Computed values

MACE-MPA-0 (machine-learned potential) gives rhombohedral NiAgCu5 [#160] a modulus of rigidity (Hill average) of 46.85 GPa, a Hill-averaged Young's modulus of 125.3 GPa, an elastic modulus C11 of 215.7 GPa, an elastic modulus C12 of 101.5 GPa, an elastic modulus C13 of 77.27 GPa and an elastic modulus C33 of 216.5 GPa.
PET-MAD-S 1.6 (machine-learned potential) gives tetragonal BaMg2AgZn [#107] a modulus of rigidity (Hill average) of 13.68 GPa, a Hill-averaged Young's modulus of 36.50 GPa, an elastic modulus C11 of 45.34 GPa, an elastic modulus C12 of 32.02 GPa, an elastic modulus C13 of 31.46 GPa and an elastic modulus C33 of 49.19 GPa.
MACE-MPA-0 (machine-learned potential) predicts that orthorhombic MnFe4Co2 [#42] has a modulus of rigidity (Hill average) of 82.92 GPa, a Hill-averaged Young's modulus of 214.8 GPa and a ν_VRH of 0.295.
PET-OMat-S (machine-learned potential) gives ScInS2 [P63/mmc] a modulus of rigidity (Hill average) of 26.02 GPa, a Hill-averaged Young's modulus of 66.08 GPa, an elastic modulus C11 of 85.01 GPa, an elastic modulus C12 of 26.27 GPa, an elastic modulus C13 of 27.83 GPa and an elastic modulus C33 of 98.08 GPa.
SevenNet-l3i5 (machine-learned potential) gives orthorhombic Ti4GaN2 [#63] a modulus of rigidity (Hill average) of 77.90 GPa, a Hill-averaged Young's modulus of 202.0 GPa and a ν_VRH of 0.296.
PET-OMat-S (machine-learned potential) predicts that tetragonal Pd5Au2Sb [#139] has a modulus of rigidity (Hill average) of 34.35 GPa, a Hill-averaged Young's modulus of 95.59 GPa, an elastic modulus C11 of 187.9 GPa, an elastic modulus C12 of 108.6 GPa, an elastic modulus C13 of 141.0 GPa and an elastic modulus C33 of 169.0 GPa.
r2SCAN gives SnGe2SiS8 [P2] a modulus of rigidity (Hill average) of 15.04 GPa, a Hill-averaged Young's modulus of 36.98 GPa, a ν_VRH of 0.230, a vL (polycrystal) of 3.746 km s⁻¹, an aggregate shear-wave velocity VS of 2.220 km s⁻¹ and a θD from elastic constants of 250.8 K.
PET-MAD-S 1.6 (machine-learned potential) gives monoclinic ordered BaMgAuSi1.5Ge0.5 [#5] a modulus of rigidity (Hill average) of 42.64 GPa, a Hill-averaged Young's modulus of 104.0 GPa, a maximum phonon frequency at Γ (simulation cell) of 349.0 cm-1, a BaMgAuSi2–BaMgAuGe2 mixing energy (I-4m2 endmembers as reference) of -0.463 meV per atom, a ν_VRH of 0.219 and a vL (polycrystal) of 4.264 km s⁻¹.
SevenNet-0 (machine-learned potential) predicts that tetragonal Fe5Ga2Si [#139] has a modulus of rigidity (Hill average) of 51.51 GPa, a Hill-averaged Young's modulus of 139.9 GPa, an elastic modulus C11 of 264.4 GPa, an elastic modulus C12 of 100.7 GPa, an elastic modulus C13 of 148.8 GPa and an elastic modulus C33 of 169.7 GPa.
PBEsol gives monoclinic ordered In0.5Ga1.5Se2Te [#8] a modulus of rigidity (Hill average) of 16.22 GPa, a Hill-averaged Young's modulus of 40.61 GPa and a ν_VRH of 0.252.
MEAM (force field) gives tetragonal Mn2CoNi [#119] a modulus of rigidity (Hill average) of 57.76 GPa, a Hill-averaged Young's modulus of 155.1 GPa, an elastic modulus C11 of 217.5 GPa, an elastic modulus C12 of 140.7 GPa, an elastic modulus C13 of 136.1 GPa and an elastic modulus C33 of 218.8 GPa.
PET-MAD-S 1.6 (machine-learned potential) gives rhombohedral BaRa2Al3Si3H3 [#146] a modulus of rigidity (Hill average) of 29.70 GPa, a Hill-averaged Young's modulus of 73.33 GPa, a maximum phonon frequency at Γ (simulation cell) of 1293 cm-1, a RaAlSiH–BaAlSiH mixing energy (P3m1 endmembers as reference) of -4.982 meV per atom, a ν_VRH of 0.234 and a vL (polycrystal) of 4.293 km s⁻¹.
SevenNet-l3i5 (machine-learned potential) gives monoclinic Pd4Au3In2 [#12] a modulus of rigidity (Hill average) of 25.15 GPa, a Hill-averaged Young's modulus of 71.01 GPa, a ν_VRH of 0.412, a vL (polycrystal) of 3.561 km s⁻¹, an aggregate shear-wave velocity VS of 1.380 km s⁻¹ and a θD from elastic constants of 179.7 K.
rev-vdW-DF2 gives Sr2SeI2 [C2/m] a modulus of rigidity (Hill average) of 9.76 GPa, a Hill-averaged Young's modulus of 24.77 GPa and a ν_VRH of 0.270.
PET-OMat-S (machine-learned potential) predicts that orthorhombic Hf3GaC [#63] has a modulus of rigidity (Hill average) of 92.14 GPa, a Hill-averaged Young's modulus of 228.4 GPa and a ν_VRH of 0.239.
PET-OMat-S+D3(BJ) (machine-learned potential) predicts that monoclinic Ba2CaAlGaP4 [#8] has a modulus of rigidity (Hill average) of 29.92 GPa, a Hill-averaged Young's modulus of 74.77 GPa, a maximum phonon frequency at Γ (simulation cell) of 429.0 cm-1, a Ba2CaAl2P4–Ba2CaGa2P4 mixing energy (C2/m endmembers as reference) of 1.354 meV per atom, a ν_VRH of 0.249 and a vL (polycrystal) of 4.696 km s⁻¹.
MACE-MPA-0 (machine-learned potential) predicts that orthorhombic LaPtPd4 [#65] has a modulus of rigidity (Hill average) of 49.47 GPa, a Hill-averaged Young's modulus of 131.2 GPa, a ν_VRH of 0.327, a vL (polycrystal) of 4.180 km s⁻¹, an aggregate shear-wave velocity VS of 2.121 km s⁻¹ and a θD from elastic constants of 264.7 K.
PET-OMat-S (machine-learned potential) predicts that orthorhombic Cs2Pt2NiSe4 [#69] has a modulus of rigidity (Hill average) of 5.55 GPa, a Hill-averaged Young's modulus of 15.17 GPa, a ν_VRH of 0.366, a vL (polycrystal) of 2.051 km s⁻¹, an aggregate shear-wave velocity VS of 0.944 km s⁻¹ and a θD from elastic constants of 101.3 K.
PBEsol predicts that monoclinic La2C2N4ClF [#6] has a modulus of rigidity (Hill average) of 34.61 GPa, a Hill-averaged Young's modulus of 90.70 GPa, a maximum phonon frequency at Γ (simulation cell) of 2095 cm-1, a ν_VRH of 0.310, a vL (polycrystal) of 5.231 km s⁻¹ and an aggregate shear-wave velocity VS of 2.744 km s⁻¹.
PET-MAD-S 1.6+D3(BJ) (machine-learned potential) gives monoclinic Ca6SeTe5 [#12] a modulus of rigidity (Hill average) of 28.48 GPa, a Hill-averaged Young's modulus of 69.87 GPa, a maximum phonon frequency at Γ (simulation cell) of 234.8 cm-1, a ν_VRH of 0.227, a vL (polycrystal) of 4.327 km s⁻¹ and an aggregate shear-wave velocity VS of 2.572 km s⁻¹.
MACE-MPA-0 (machine-learned potential) gives hexagonal CoMoAs2 [#194] a modulus of rigidity (Hill average) of 88.63 GPa, a Hill-averaged Young's modulus of 228.4 GPa, an elastic modulus C11 of 248.0 GPa, an elastic modulus C12 of 116.3 GPa, an elastic modulus C13 of 144.9 GPa and an elastic modulus C33 of 347.7 GPa.
MACE-MPA-0 (machine-learned potential) predicts that orthorhombic Ti6CO2 [#58] has a modulus of rigidity (Hill average) of 98.18 GPa, a Hill-averaged Young's modulus of 254.2 GPa, a ν_VRH of 0.295, a vL (polycrystal) of 8.259 km s⁻¹, an aggregate shear-wave velocity VS of 4.455 km s⁻¹ and a θD from elastic constants of 640.5 K.
PET-OMat-S (machine-learned potential) gives orthorhombic BaSrCdAs2 [#36] a modulus of rigidity (Hill average) of 22.45 GPa, a Hill-averaged Young's modulus of 55.67 GPa, a ν_VRH of 0.240, a vL (polycrystal) of 3.562 km s⁻¹, an aggregate shear-wave velocity VS of 2.084 km s⁻¹ and a θD from elastic constants of 218.3 K.
PET-OMat-S (machine-learned potential) predicts that tetragonal Ca4SnP [#123] has a modulus of rigidity (Hill average) of 23.54 GPa, a Hill-averaged Young's modulus of 58.09 GPa, an elastic modulus C11 of 66.25 GPa, an elastic modulus C12 of 28.72 GPa, an elastic modulus C13 of 13.75 GPa and an elastic modulus C33 of 82.47 GPa.